When PtNiBa2N [P4/mmm] is calculated with r2SCAN meta-GGA, the magnitude of e²qQ/h at the Ni site is 12.2 MHz, the frequency of the uppermost Ni NQR line is 6.11 MHz, the electric field gradient Vzz at N is -2.38 ×10²¹ V/m², the η of the EFG at N is 0.00, the magnitude of e²qQ/h at the N site is 1.18 MHz and the frequency of the uppermost N NQR line is 0.884 MHz.

We ran r2SCAN meta-GGA on ZnFe2W [Fm-3m] and found that its G is 101 GPa, its modulus of elasticity in tension is 255 GPa, its Poisson's ratio (μ) is 0.27, its calculated density is 11.6 g/cm^3, its bulk modulus B is 181 GPa and its universal anisotropy index A^U is 1.0.

When AgFr2PS4 [P-1] is calculated with r2SCAN+rVV10, the Ag 4d electron count per atom (filled states) is 9.8, the band center ε_4d − E_VBM of occupied Ag states is -2.89 eV, the P 3p electron count per atom (filled states) is 2.8, the S 3p electron count per atom (filled states) is 4.8 and the band center ε_3p − E_VBM of occupied S states is -2.25 eV.

We ran r2SCAN meta-GGA on Rh2Sr3P [R-3c] and found that its Re(ε) at 633 nm is 5.8 and its imaginary part of the dielectric function at 633 nm is 6.1.